Calculated properties

Task: estimate the RPBE//rev-vdW-DF2 result for CH₂C(C)C(CHC)CHCHCC(a) → CCHCCHCHCC(a) + CH₂CC(a) on the ruthenium (10-11) surface.
Answer: E_a from the adsorbed reactant 0.90 eV

Q: What does RPBE//rev-vdW-DF2 give for Al(C₂H₅)F(ads) → AlF(ads) + C₂H₅(ads) on mixed-terminated (Al/Ni) NiAl(110) (remark: the saddle has no imaginary mode on a rigid slab)?
A: The E_a from the adsorbed reactant is 1.04 eV.

Q: What does RPBE//rev-vdW-DF2 give for the reaction Ta(NH)Br3* → TaNBr3* + H* on N-terminated ε-TaN(10-11)?
A: The E_a from the adsorbed reactant is 0.62 eV.

Q: What does optB88-vdW//rev-vdW-DF2 give for CH₂NH₂(a) → CH₂(a) + NH₂(a) on the tungsten (110) surface (remark: the same calculation in rev-vdW-DF2 missed its lab check)?
A: The E_a from the adsorbed reactant is 0.77 eV.

Task: estimate the RPBE//rev-vdW-DF2 result for the reaction Al(CH3CH(CH2)CH3)2(Cp)* → Al(CH3CH(CH2)CH3)(Cp)* + CH3CH(CH2)CH3* on Al-terminated RuAl(100) (remark: the reactant is unbound in this method, so this means little).
Answer: E_a from the adsorbed reactant 0.69 eV

Q: What does RPBE//rev-vdW-DF2 give for the reaction SiHBr* → SiBr* + H* on Si/Ti-terminated C54-TiSi2(131) (axes a < b < c) (remark: further bonds break past the saddle; the top lies below the separated reactants or products)?
A: The E_a from the adsorbed reactant is 0.37 eV.

Task: estimate the RPBE//rev-vdW-DF2 result for SiCl₃CH₃(ads) → CH₃(ads) + SiCl₃(ads) on mixed-terminated (Ni/Si) NiSi(111) (remark: only an estimate, as no saddle converged; the reactant is unbound in this method, so this means little).
Answer: E_a from the adsorbed reactant 1.53 eV

Task: estimate the rev-vdW-DF2 result for scission of CH₄* into CH₃* and H* on Si-terminated MnP-type RhSi(011) (cell axes ordered b < a < c) (remark: this method missed its lab check).
Answer: E_a from the adsorbed reactant 1.15 eV and E_TS − E(gas-phase reactant) 1.00 eV

Task: estimate the RPBE//rev-vdW-DF2 result for the Si₂H₆(a) → 2 SiH₃(a) step on a tetragonal MoSi₂(112) slab with Si termination (remark: DFT didn't follow the whole path; the reactant is unbound in this method, so this means little).
Answer: E_a from the adsorbed reactant 0.73 eV

Task: estimate the r2SCAN+rVV10//rev-vdW-DF2 result for the reaction MoBr4* → MoBr3* + Br* on Mo(321) (remark: the same calculation in rev-vdW-DF2 missed its lab check; it probably has a faster way to split; further bonds break past the saddle).
Answer: E_a from the adsorbed reactant 0.04 eV and E_TS − E(gas-phase reactant) -6.87 eV

Task: estimate the rev-vdW-DF2 result for *CH₃C(CH₃)N → *CH₃C(CH₂)N + *H on Al₃Ta(110) (Al-terminated) (remark: this method missed its lab check).
Answer: E_a from the adsorbed reactant 1.06 eV

Q: What does rev-vdW-DF2 give for the reaction CH3CHCH2* → CH3CHCH* + H* on Al/Rh-terminated RhAl(110) (remark: this method missed its lab check)?
A: The E_a from the adsorbed reactant is 0.61 eV and the E_TS − E(gas-phase reactant) is -0.42 eV.

Q: What does RPBE//rev-vdW-DF2 give for the reaction CH3NH* → CH2NH* + H* on Co/Si-terminated CoSi(100)?
A: The E_a from the adsorbed reactant is 1.02 eV.

Task: estimate the rev-vdW-DF2 result for the elementary step Mo(NH₂)(PF₃)* → Mo(NH)(PF₃)* + H* on β-Mo₂N(001) (Mo/N termination) (remark: this method missed its lab check).
Answer: E_a from the adsorbed reactant 1.14 eV

Q: What does optB88-vdW//rev-vdW-DF2 give for the surface reaction CC(CF₃)O_ads → CF₃CO_ads + C_ads over Ir(111) (remark: the same calculation in rev-vdW-DF2 missed its lab check)?
A: The E_a from the adsorbed reactant is 0.65 eV.

Q: What does r2SCAN+rVV10//rev-vdW-DF2 give for *CH₂ → *CH + *H on NbSi₂(10-12) (Si-terminated) (remark: the same calculation in rev-vdW-DF2 missed its lab check)?
A: The E_a from the adsorbed reactant is 0.64 eV.